Q: What does r2SCAN with HSE06 band edges give for the point defect Al_Si in niocalite (NbCa₇Si₄O₁₇F) (2a site (0.03, 0.43, 0.45), most favorable growth conditions for the defect)?
A: The ΔHf (EF = E_VBM + Eg/2) is 0.17 eV.